TaZr$_{4}$S$_{10}$ in C2/m | r2SCAN+D3(BJ) | calculated bandgap: 0.00 eV
SnAuSb$_{2}$ in Cmmm | PBEsol+D3 | calculated bandgap: 0.00 eV
VCuRb$_{2}$S$_{4}$(010) surface in Fddd, thickness t = 13.2 Å | HSE12s | calculated bandgap: 1.91 eV
Ti6CSb2 in Fm-3m, (101) surface, 9.6 Å film | HSE06 | calculated bandgap: 0.00 eV
Bi$_{4}$Sc$_{5}$Te in I4/m | HSE06 | calculated bandgap: 0.00 eV
ScGa$_{2}$In$_{3}$N$_{6}$ in Pmm2 | PBEsol | calculated bandgap: 0.73 eV
Ni$_{3}$FeMn$_{8}$As$_{4}$ in P$\bar{4}$3m | r2SCAN | calculated bandgap: 0.00 eV
CrTa$_{8}$(110) surface in I4/mmm, thickness t = 13.8 Å | HSE06 | calculated bandgap: 0.00 eV